crystal  symmetry  system  functional  remark  isotropic hyperfine constant a(²⁵Mg) [MHz]  b(²⁵Mg) = (A∥ − a)/2 [MHz]
4H-CSi  -  magnesium–boron complex (Mg(Si)–B(Si)), 4H polytype, charge -1, spin 1, on the quasi-cubic site of Si and the quasi-cubic site of Si, about C1 symmetry, nucleus: Mg with 4 C at 2.08 to 2.16 Å, part of the defect, 2.16 Å from the atom with the most spin  PBEsol on HSE06 geometries  the ground state is unsure; the isotropic part lacks core polarization  0.84  1.33
magnesium oxide (MgO)  Fm-3m  vacancy–gallium complex (V(Mg)–Ga(Mg)), charge +2, spin 3/2, about C2v symmetry, nucleus: Mg with 6 O at 2.03 to 2.20 Å, 4.78 Å from the atom with the most spin, mean of 2 alike  HSE06  the isotropic part lacks core polarization  1.44  -0.22
wurtzite GaN  P6_3mc  zinc–magnesium complex (Zn(Ga)–Mg(Ga)), charge -1, spin 1/2, about C1 symmetry, nucleus: Mg with 4 N at 2.01 to 2.10 Å, part of the defect, 2.1 Å from the atom with the most spin  DD-PBE0 on HSE06 geometries  the isotropic part lacks core polarization  3.13  -1.22
diamond (C)  -  magnesium–boron complex (Mg(C)–B(C)), charge 0, spin 1/2, about Cs symmetry, nucleus: Mg with 11 C at 1.87 to 2.59 Å and 1 B at 1.88 Å, part of the defect, 1.92 Å from the atom with the most spin  DD-PBE0 on HSE06 geometries  the isotropic part lacks core polarization  15.7  -5.73